- tetragonal Mg3Pd12Sn [P4/mmm]: r2SCAN interband ε2 (3 eV) 10, interband ε2 (5 eV) 4.9
- tetragonal ZrTaFeRu [P4mm]: r2SCAN interband ε2 (0.5 eV) 58, interband ε2 (0.75 eV) 31, interband ε2 (1 eV) 29, interband ε2 (1.25 eV) 27, interband ε2 (1.5 eV) 28, interband ε2 (2 eV) 25
- orthorhombic La3Pd4 [Cmcm]: r2SCAN interband ε2 (3 eV) 12, interband ε2 (5 eV) 8.6
- tetragonal NbPd12In3 [P4/mmm]: r2SCAN interband ε2 (3 eV) 16, interband ε2 (5 eV) 5.9
- monoclinic NaAu2Sb2 [C2/m]: r2SCAN+rVV10 interband ε2 (3 eV) 16, interband ε2 (5 eV) 5.7
- tetragonal Hf2Ni3IrSi4 [P-4m2]: r2SCAN interband ε2 (0.5 eV) 43, interband ε2 (0.75 eV) 31, interband ε2 (1 eV) 26, interband ε2 (1.25 eV) 22, interband ε2 (1.5 eV) 19, interband ε2 (2 eV) 18
- tetragonal Ca2Ir3AuGa4 [P-4m2]: r2SCAN interband ε2 (0.5 eV) 73, interband ε2 (0.75 eV) 75, interband ε2 (1 eV) 48, interband ε2 (1.25 eV) 31, interband ε2 (1.5 eV) 24, interband ε2 (2 eV) 20
- AgAu12Zn3 [P4/mmm]: r2SCAN interband ε2 (0.5 eV) 120, interband ε2 (0.75 eV) 38, interband ε2 (1 eV) 16, interband ε2 (1.25 eV) 8.9, interband ε2 (1.5 eV) 6.0, interband ε2 (2 eV) 3.5
- MnCu4Al [Cmmm]: r2SCAN interband ε2 (3 eV) 13, interband ε2 (5 eV) 8.0
- orthorhombic VMo5 [Cmmm]: r2SCAN interband ε2 (3 eV) 23, interband ε2 (5 eV) 17
- tetragonal Cu15Al4Ge [P4/mmm]: r2SCAN interband ε2 (0.5 eV) 63, interband ε2 (0.75 eV) 20, interband ε2 (1 eV) 10, interband ε2 (1.25 eV) 6.4, interband ε2 (1.5 eV) 6.6, interband ε2 (2 eV) 4.1
- orthorhombic La3Pd4Sn4 [Immm]: r2SCAN interband ε2 (0.5 eV) 74, interband ε2 (0.75 eV) 36, interband ε2 (1 eV) 31, interband ε2 (1.25 eV) 25, interband ε2 (1.5 eV) 22, interband ε2 (2 eV) 17
- tetragonal Ti2MoCo [P4/mmm]: r2SCAN interband ε2 (0.5 eV) 80, interband ε2 (0.75 eV) 45, interband ε2 (1 eV) 28, interband ε2 (1.25 eV) 25, interband ε2 (1.5 eV) 25, interband ε2 (2 eV) 29
- monoclinic Y5SiSe5 [C2/m]: r2SCAN+rVV10 interband ε2 (0.5 eV) 2.1, interband ε2 (0.75 eV) 0.76, interband ε2 (1 eV) 2.6, interband ε2 (1.25 eV) 1.9, interband ε2 (1.5 eV) 3.1, interband ε2 (2 eV) 5.4
- orthorhombic ScZrSi2 [Amm2]: r2SCAN interband ε2 (3 eV) 15, interband ε2 (5 eV) 9.8
- orthorhombic SrPd2Ge [Pnma]: r2SCAN interband ε2 (0.5 eV) 55, interband ε2 (0.75 eV) 30, interband ε2 (1 eV) 20, interband ε2 (1.25 eV) 15, interband ε2 (1.5 eV) 14, interband ε2 (2 eV) 15